DFT results

compound & symmetry & case & theory & remark & result \\
\hline
amorphous InGaO_x (In/Ga = 2/1) & - & O atom (bonded to 2 In and 1 Ga; 3.91 Å from the defect) at an O vacancy holding two H (charge +2; as one H on metal and a hydroxyl; the missing O was bonded to 1 In and 2 Ga; nearest metals Ga at 2.0 Å, Ga at 2.1 Å, In at 2.4 Å, In at 3.0 Å and Ga at 3.7 Å) & HSE06 on r2SCAN geometries & such values missed their lab check; a learned potential made the glass & NQCC C_Q for ¹⁷O 5.95 MHz \\
cubic Dy2O3 & - & Ni on Dy's site, on the 8a site with 6 O neighbours at a mean 2.28 Å & DD-RSH-CAM & less sure for a partly filled d or f shell; the host's gap may be too wide; this method missed its lab check & (+/0) defect level above the top of the valence band 1.50 eV; (+/0) defect level below the bottom of the conduction band 5.23 eV; (0/-) defect level above the top of the valence band 2.11 eV; (0/-) defect level below the bottom of the conduction band 4.62 eV \\
4H-silicon carbide & - & V$_{\mathrm{C}}$–H$_{\mathrm{i}}$ complex, at the k site of C, total magnetic moment 0 μ_B for q = +1 and 1 μ_B for q = 0 & DD-r2SCAN & such values missed their lab check & vertical emission energy for radiative electron capture at charge state +1 0.99 eV; vertical absorption energy for exciting an electron from the defect at charge 0 to the conduction band 1.89 eV; vertical optical emission energy, defect to valence band, charge 0 before capture 1.61 eV; vertical valence-band-to-defect transition energy, initial charge +1 2.51 eV \\
HfO$_2$:Y (Pca2₁, Y on 12.5% of cation sites, 3.12% of O sites vacant for charge balance), dopants filling adjacent (010) cation planes in turn & - & zero stress, Hf$_{28}$Y$_4$O$_{62}$ supercell, homogeneous switching via Pbcm with O atoms crossing the cation planes & r2SCAN+rVV10 & this method missed its lab check; real films switch at far lower fields & intrinsic coercive field from the maximum slope of the switching path, forward 17.8 MV/cm; theoretical intrinsic coercivity from the steepest slope of the polarization-reversal path, backward 19.3 MV/cm \\
α-cristobalite SiO2(101) with 2.4 OSiMe3 and 2.4 OH per nm² & - & one impact of a neutral 25 eV Ar atom, incident along the normal, on a line that passes 1.79 Å from H 0.4 Å above the top and 1.19 Å from H 0.1 Å below the top, slab at 0 K, at the moment of the greatest force on the projectile & PBEsol on r2SCAN geometries & not checked against measurements; one trajectory, not a mean & relative potential energy (reference: substrate at rest, projectile far from the surface) 13.03 eV \\
monoclinic ZrO2 & P21/c & Co on Zr's site, charge -2, spin 3/2, about C1 symmetry, nucleus: O with 3 Zr at 2.11 to 2.21 Å and 1 Co at 2.23 Å, 2.23 Å from the atom with the most spin & r2SCAN on HSE06 geometries & - & ¹⁷O quadrupolar coupling constant C$_Q$ -0.70 MHz; Voronoi spin population of the atom 0.030 electrons \\
germanium (space group Fd-3m) with a substitutional titanium concentration of 1.4×10²¹ atoms/cm³ (3.12 at.%) & - & periodic dopants in the neutral charge state, undoped r2SCAN lattice vectors, spin-orbit effects omitted, bottom of the conduction band taken at L & TASK on r2SCAN geometries & not checked against measurements; other states lie between the host-like edges & calculated gap between occupied and unoccupied bands of the doped supercell at the sampled k-points 0.842 eV \\
a-InGaZnO$_4$ with OH coverage of 6.9 nm⁻² & - & O atom (in C2H7O3Sn; bonded to H and Sn) of the adsorbed product of the step O-Sn(OMe)3* + H2O → O-Sn(OH)(OMe)2* + MeOH (earlier: Sn(OMe)4 monomer binds at O-H and loses OMe as MeOH), surface concentration Γ = 0.86 nm⁻² & r2SCAN+rVV10 & one small patch, and a learned potential made the glass; the surface is metastable, as it has a lower form; the product may have lower forms & bond length d(O-H) 0.96 Å; bond length d(O-Sn) 1.95 Å; vertical position with respect to the top non-H surface atom prior to adsorption 2.7 Å \\
MnCl$_2$ (bulk) & R-3m & etch reaction MnCl2(s) + THF(g) → MnCl2(THF)(g) & r2SCAN+rVV10 & - & overall ΔE per removed atom 1.24 eV \\
second intermediate in the aqueous cleavage of the Si-N bond of Si(NH2)(OH)2-NH2 (a cluster model of silicon nitride) by OH⁻ with N(CH3)4⁺ & - & 3 further explicit waters, etchant at 1 mol/L, its parts already together, associative path; at this point: adduct & ωB97M-V/SMD//B3LYP-D4 & - & bond order (Wiberg) of the Si–N linkage to the departing fragment 0.80; central Si atomic charge (IAO) 1.79 e; IAO partial charge of the leaving nitrogen atom -1.05 e \\
antiparallel-stacked bilayer MgBr$_2$ (AbC CbA) & - & stacking listed bottom to top, anions in uppercase & HSE06-D3(BJ) on r2SCAN+rVV10 geometries & not checked against measurements; sensitive to the layer spacing, which this method didn't relax & relative stacking energy (AbC AcB set to zero) 67.19 meV per unit cell \\
HZO (HfZrO$_4$) & Pc & Al$_{\mathrm{Hf}}$–Y$_{\mathrm{Hf}}$ complex, polar orthorhombic phase, Hf and Zr in alternate (001) planes, charge -1, spin 1/2, about C1 symmetry, nucleus: Zr with 7 O at 2.06 to 2.33 Å, 3.62 Å from the atom with the most spin & r2SCAN on HSE06 geometries & this charge is never the stable one; the isotropic part is numerically unsure by about 3 MHz; the isotropic part lacks core polarization; in a test radical the isotropic part was over 25% off the all-electron value & isotropic ⁹¹Zr HFCC 2.56 MHz \\